Calculated properties

Calculations on the Sc-Mg-Pd compound ScMgPd (P$\bar{6}$2m) with PBE yield a computed band gap of 0.00 eV. Calculations on CoTcCl$_{6}$ (cobalt technetium chloride) (R$\bar{3}$) with r2SCAN+U yield a density of 3.54 g/cm³. Calculations on CaLa$_{3}$C (calcium lanthanum carbide) (Pm$\bar{3}$m) with r²SCAN yield a volume of 32.2 Å³/atom. Calculations on scandium niobate (I4$_{1}$/a) (no spin) with r²SCAN yield an energy of formation of -3.33 eV/atom.